Calculations on the gas-phase ligand exchange Ta(CH3)2Br3 + Al(CH3)3 → Ta(CH3)3Br2 + Al(CH3)2Br with ωB97X-D3(BJ) yield an internuclear separation of the reacting Ta–Br bond in the first reactant of 2.47 Å, a Mayer bond order in reactant 1 of the Ta–Br bond involved in the reaction of 1.11, a Ta Hirshfeld charge (first reactant) of 0.59 e, a d(Al–C) of the reacting bond in the second reactant of 1.96 Å, a Mayer bond order (MBO) of the reactive Al–C bond in the second reactant of 1.05 and a q(Al) (Hirshfeld, second reactant) of 0.59 e.